Calculated properties

Calculations on Zr2Nb2In (I4/mmm, No. 139) with r2SCAN meta-GGA yield a ρ of 7.75 g/cm3, a signed distance to the hull of all other phases (positive above) of 34 meV atom⁻¹, a cohesive energy of 5.49 eV atom⁻¹ and an electronic density of states at the Fermi level N(EF) of 0.94 per eV per atom.
With r2SCAN meta-GGA, we obtain for Ba4SrO4 (I4/m) a ρ of 5.43 g/cm3, a signed distance to the hull of all other phases (positive above) of 111 meV atom⁻¹, a cohesive energy of 4.76 eV atom⁻¹ and an electronic density of states at the Fermi level N(EF) of 0.31 per eV per atom.
With r2SCAN meta-GGA, we obtain for ZrAuIn (F-43m, No. 216) a ρ of 9.90 g/cm3, a signed distance to the hull of all other phases (positive above) of -75 meV atom⁻¹ and a cohesive energy of 4.45 eV atom⁻¹.
With HSE06 hybrid DFT, we obtain for Ba3TiRuO6 (R-3c) (remark: with a line 94% as strong at 375 cm⁻¹) a strongest IR peak position in HSE06 of 207 cm⁻¹.
Calculations on Tl2PbVO4 (P21/m) (temperature: 300) with HSE06 hybrid DFT (remark: without scattering by spins) yield a lattice thermal conductivity along the most conductive direction at room temperature from the Boltzmann transport equation with HSE06 of 1.27 W m⁻¹ K⁻¹, a directionally averaged lattice thermal conductivity κL of the isotopically pure crystal at room temperature from the HSE06 phonon BTE of 0.88 W m⁻¹ K⁻¹, a κL along a at room temperature (HSE06, BTE) of 0.94 W m⁻¹ K⁻¹, a b-axis lattice thermal conductivity at room temperature (HSE06, phonon BTE) of 1.27 W m⁻¹ K⁻¹ and a HSE06 κph(300 K) along the crystallographic c axis from the Peierls–Boltzmann equation of 0.46 W m⁻¹ K⁻¹.
With DD-RSH-CAM with spin-orbit coupling, we obtain for BaSrScGaO5 (Cc) a calculated VBM–CBM gap of 5.96 eV.
Calculations on Pd2PtAl6 (P-3m1, No. 164) with r2SCAN meta-GGA yield a net spin moment of 0.00 μB per atom.
With HSE06 hybrid DFT, we obtain for Zr2O3S (P4/nmm, No. 129) a calculated smallest direct band-gap energy Eg,dir of 2.75 eV and a calculated band gap with SOC of 2.68 eV.